* KGaSe3 [P1]: r2SCAN + SOC spin splitting of the valence band 39 meV, CB spin splitting 61 meV
* Zr3Co2Al5 [No. 127]: r2SCAN ρλ along the worst axis 36.9 ×10⁻¹⁶ Ω m²
* Ca2NiRhZn [No. 44]: r2SCAN unscreened intraband plasma energy 4.18 eV, lowest principal unscreened plasma frequency 3.47 eV, lowest plasmon frequency 7.51 eV, Q_LSP (−ε′/ε″) at 633 nm 0.14, solar absorptance of an opaque sample 44 %, light transmittance τ_v of a 10 nm layer 33 %
* Ba4AgSb3O12 [Im-3m]: HSE06 theoretical band gap including spin-orbit coupling 1.23 eV